a-In-Ga-O (cation ratio In:Ga = 1:2), O atom (neighbours Ga at 1.86 Å (which has 4 O), Ga at 1.97 Å (4 O), Ga at 2.07 Å (5 O); 1.7 Å from the defect) at an O vacancy holding one H (charge 0; as H on metal; the missing O was bonded to 4 Ga; nearest metals Ga at 1.7 Å, Ga at 2.0 Å, Ga at 2.1 Å, Ga at 2.1 Å and Ga at 3.3 Å) by LAK on r2SCAN geometries (remark: not checked against measurements; a learned potential made the glass; this form is never the stable one in HSE06) -> isotropic ¹⁷O hyperfine coupling -82.0 MHz, principal ¹⁷O hyperfine value (smallest in size) -66.0 MHz, principal ¹⁷O hyperfine value (middle in size) -67.0 MHz, principal ¹⁷O hyperfine value (largest in size) -113 MHz
a-InGaZnO4 (low density, 4.75 g/cc), O atom (neighbours Zn at 1.92 Å (which has 4 O), In at 2.12 Å (4 O), In at 2.31 Å (4 O), In at 2.32 Å (6 O); 3.49 Å from the defect) at an O vacancy holding one H (charge 0; as H on metal; the missing O was bonded to 3 In; nearest metals In at 2.3 Å, In at 2.3 Å, In at 3.0 Å, Zn at 3.2 Å and Ga at 3.2 Å) by LAK on r2SCAN geometries (remark: not checked against measurements; a learned potential made the glass; this form is never the stable one in HSE06) -> isotropic ¹⁷O hyperfine coupling -110 MHz, principal ¹⁷O hyperfine value (smallest in size) -95.0 MHz, principal ¹⁷O hyperfine value (middle in size) -95.0 MHz, principal ¹⁷O hyperfine value (largest in size) -141 MHz
amorphous multicomponent oxide with In, Ga and Zn cations in a mole ratio of 4:2:3, O atom (neighbours Ga at 1.82 Å (which has 2 O), Zn at 1.97 Å (4 O), In at 2.10 Å (5 O); 2.95 Å from the defect) at an O vacancy holding one H (charge 0; as H on metal; the missing O was bonded to 1 In, 1 Ga and 1 Zn; nearest metals Ga at 2.1 Å, Zn at 2.2 Å, In at 2.5 Å, Zn at 3.0 Å and Zn at 3.5 Å) by HSE06 on r2SCAN geometries (remark: not checked against measurements; a learned potential made the glass; it may ionize in a larger cell; this form is never the stable one in HSE06) -> isotropic ¹⁷O hyperfine coupling -59.2 MHz, principal ¹⁷O hyperfine value (smallest in size) -44.4 MHz, principal ¹⁷O hyperfine value (middle in size) -45.9 MHz, principal ¹⁷O hyperfine value (largest in size) -87.3 MHz
a-In-Ga-O (cation ratio In:Ga = 1:5), O atom (neighbours Ga at 1.85 Å (which has 4 O), Ga at 1.89 Å (4 O), Ga at 1.94 Å (3 O); 3.32 Å from the defect) at an O vacancy with one H 2.1 Å away (charge 0; as H on metal; the missing O was bonded to 3 Ga; the metals nearest to the vacant site are Ga at 1.7 Å, Ga at 2.2 Å, Ga at 2.4 Å, Ga at 3.2 Å and Ga at 3.4 Å) by HSE06 on r2SCAN geometries (remark: not checked against measurements; a learned potential made the glass; this form is never the stable one in HSE06) -> isotropic ¹⁷O hyperfine coupling -89.0 MHz, principal ¹⁷O hyperfine value (smallest in size) -79.0 MHz, principal ¹⁷O hyperfine value (middle in size) -79.0 MHz, principal ¹⁷O hyperfine value (largest in size) -110 MHz